[a mean-field microkinetic model on RPBE//rev-vdW-DF2 (worse than guessing on published processes)] thermal ALD of Pt on Pt(111) from Pt(CH2CHCH2)2, then chd, doses: 10 Pa for 2 s then 100 Pa for 10 s, with 5 s purges, chd: 1,3-cyclohexadiene (remark: this model missed its lab check; the precursor already loosens a ligand as it lands; the model has no sink for the precursor's carbon, so any that stays limits growth; no growth of Pt, with solid C favoured; that may be false, as this functional puts deposition too far uphill): net Pt growth per cycle (100 °C) = 0.00 atoms/nm², net Pt growth per cycle (200 °C) = 0.00 atoms/nm², net Pt growth per cycle (300 °C) = 0.00 atoms/nm², net Pt growth per cycle (400 °C) = 0.00 atoms/nm²